Simulation summary

* ferroelectric LiNbO3 (space group R3c), Si substituting for Li, 1 in 8: AM05 (remark: doubtful: the moment doesn't fit the electron count, so bands are partly filled on this k-mesh) net spin moment of the cell 1.789 μB, largest spin moment on one atom 0.236 μB
* rhombohedral Mg3MoO6 (space group R3, no. 146), Au_Mg defect (site 2 of 3), with 4.76% gold: MGGAC net spin moment of the cell 0.999 μB, largest spin moment on one atom 0.527 μB
* 24R-SiC (space group R3m), Cu substituting for Si (site 5 of 8), 12.5% Cu: WC (remark: doubtful) net spin moment of the cell 0.000 μB, largest spin moment on one atom 0.000 μB
* tetragonal Cs2CuAuCl6 (space group I4/mmm, no. 139), Se_Cl defect (next to 1 Au), site fraction 1/18: PBEsol net spin moment of the cell 1 μB, largest spin moment on one atom 0.496 μB
* RbCl2F (space group Cm), S substituting for F, 1 in 9: vdW-DF-C09 net spin moment of the cell 1 μB, largest spin moment on one atom 0.547 μB
* orthorhombic Ti2Pt2InBi (space group Fdd2, no. 43), Ir_Pt defect, site fraction 1/8: PBEsol (remark: doubtful) net spin moment of the cell 0.001 μB, largest spin moment on one atom 0.000 μB
* orthorhombic RbIO3 (space group Pmn21, no. 31), F_O defect (2-fold site), site fraction 1/24: PBEsol+D3 net spin moment of the cell 1 μB, largest spin moment on one atom 0.420 μB
* karrooite (MgTi2O5), Ir_Mg defect, site fraction 1/6: MS-B86bl (remark: doubtful) net spin moment of the cell 0.999 μB
* NaCl-type CdS, vanadium incorporated on the cadmium sublattice, with 3.7% vanadium: HSE06 net spin moment of the cell 3 μB, largest spin moment on one atom 2.661 μB
* rhombohedral CaGa2As2O7 (space group R32, no. 155), F_O defect (2-fold site), site fraction 1/21: WC net spin moment of the cell 0.991 μB, largest spin moment on one atom 0.102 μB
* H2MnOCl2 (space group Pnma), P substituting for O, 12.5% P: PBEsol+U net spin moment of the cell 39 μB, largest spin moment on one atom 4.652 μB
* wurtzstannite Cu2ZnGeS4, Cl_S defect (site 1 of 3), site fraction 1/16: PBEsol net spin moment of the cell 0.996 μB, largest spin moment on one atom 0.167 μB
* orthorhombic Na2CoS2 (space group Ibam, no. 72), Sb_S defect, site fraction 1/12: HISS net spin moment of the cell 17 μB, largest spin moment on one atom 2.507 μB
* In6PAs5 (space group R3), O substituting for As (site 2 of 3), 1 in 20: MS-B86bl (remark: doubtful) net spin moment of the cell 0.500 μB, largest spin moment on one atom 0.030 μB
* CrVO4-type InPO4, Ge_In defect, site fraction 1/6: r2SCAN+D3(BJ) net spin moment of the cell 1 μB, largest spin moment on one atom 0.290 μB
* triclinic FeGe3 (space group P-1, no. 2), neutral V_Ge defect (site 2 of 3), supercell of 32 atoms: r2SCAN (remark: doubtful: the moment doesn't fit the electron count, so bands are partly filled on this k-mesh) net spin moment of the cell 1.212 μB, largest spin moment on one atom 1.765 μB